First-principles data

Q: What does HSE06 give for a complex of a vacancy on the O sublattice and B incorporated on the Mg sublattice in rock-salt magnesia (charge +2, spin 1/2, about Cs symmetry, nucleus: O with 6 Mg at 2.07 to 2.15 Å, 3.69 Å from the atom with the most spin)?
A: The ¹⁷O principal hyperfine coupling constant (smallest in magnitude) is -15.6 MHz, the intermediate-magnitude principal value of the ¹⁷O hyperfine tensor is -15.6 MHz, the ¹⁷O HFC principal value Aii (greatest in magnitude) is -24.3 MHz and the core contribution to the ¹⁷O Fermi contact term is 1.96 MHz.

Task: estimate the r²SCAN ΔSCF on HSE06 geometries result for an O atom (bonded to 1 Si at 1.53 Å; 0.0 Å from the defect's centre; 5.4 Å into the amorphous SiO2 from the interface) at an O dangling bond (backed by one Si) (charge -1; 5.4 Å into the amorphous SiO2 from the interface) in a stack of SiO2/Si(001) (biaxial strain: 1.5%, compressive) (remark: atoms' shifts narrowly missed their lab check; one small model of the interface).
Answer: ΔBE(O 1s) vs. the interior mean of defect-free amorphous SiO2 -5.40 eV

Task: estimate the r²SCAN result for a Zn atom (bonded to 4 O at 1.89 to 2.04 Å) in a-InGaZnO (In:Ga:Zn = 2:1:3) (defect-free quenched configuration #6) (remark: such values missed their lab check; a learned potential made the glass).
Answer: electric quadrupole interaction constant C_Q(⁶⁷Zn) -20.5 MHz and asymmetry ηQ of the quadrupole coupling tensor 0.81

Task: estimate the LAK on r²SCAN geometries result for Zn2SnO4 (P4122) with 6.25% of the Zn sites occupied by Ce (1.5×10²¹ cm⁻³) (uncharged dopants in a regular array, each next to 4 oxygen atoms, r2SCAN lattice as before doping, point symmetry 2 at the dopant, SOC ignored) (remark: not checked against measurements).
Answer: mean energy of the lowest majority-spin Ce f level in the conduction band (above the valence band edge) 3.02 eV, bottom of the lowest majority-spin Ce f level in the conduction band (above the valence band edge) 3.01 eV, top of the lowest majority-spin Ce f level in the conduction band (above the valence band edge) 3.02 eV, filling of the lowest majority-spin Ce f level in the conduction band 100 % and share on Ce of the lowest majority-spin Ce f level in the conduction band 99 %

Task: estimate the rev-vdW-DF2//r²SCAN+rVV10 result for the removal of one surface atom as SiBr4(g) on HBr-adsorbed β-Si3N4(10-10) (6.8 molecules/nm², initially bare) (surface unit cell of 1.32 nm²) (remark: not checked against measurements; a rebuilt layer, which a real surface needn't reach; an upper bound).
Answer: energy of removal at the most favourable site found, using surface ligands where any are needed 1.91 eV

Task: estimate the LAK with a full core hole on r²SCAN geometries result for an O atom (of a hydroxyl; neighbours Ga at 1.84 Å (which has 4 O), Ga at 1.95 Å (5 O); H at 0.977 Å; 0.98 Å from the defect) at interstitial H (charge +1; as a hydroxyl; nearest metals Ga at 2.4 Å, Ga at 2.4 Å, Ga at 2.8 Å, Zn at 2.9 Å and Ga at 3.0 Å) in amorphous Ga-Zn oxide (Ga:Zn = 5:1) (remark: such values missed their lab check; a learned potential made the glass).
Answer: change in oxygen K-edge X-ray absorption onset energy from that of the same atom without the defect 3.09 eV and shift in the center of gravity of the O K-edge absorption relative to the same atom without the defect 1.31 eV

Task: estimate the ωB97M-V/SMD//B3LYP-D4 result for the third intermediate in the aqueous cleavage of the Si-N bond of Si(NH2)3-NH2 (a cluster model of silicon nitride) by F⁻ (4 further explicit waters, etchant at 1 mol/L, associative path; at this point: adduct).
Answer: Si-N Wiberg bond order (bond to the leaving group) 0.42, charge of the central Si in Knizia's intrinsic atomic orbital scheme 1.76 e, q_IAO(leaving N) -0.79 e and Wiberg bond index of the newly formed Si–F bond 0.47

Q: What does HSE06 + transition-state theory with a kT/h prefactor give for an unsaturated bond on a Ge atom bonded to three other Ge atoms, close to the interface of HfO2 on Ge(001) (0.7 Å into the Ge from interface 2, the lower (001) face of Ge against HfO2, total charge 0, reaction: Ge-H → bare Ge + H on a nearby anion) (remark: one path at one site in one model; not checked against measurements)?
A: The log10 of the ZPE-corrected forward rate constant in s⁻¹ at 125 °C is 4.6, the log10 of the ZPE-corrected forward rate constant in s⁻¹ at 400 °C is 8.2, the common logarithm of the zero-point-corrected back-reaction rate in s⁻¹ at 125 °C is -3.7 and the common logarithm of the zero-point-corrected back-reaction rate in s⁻¹ at 400 °C is 3.3.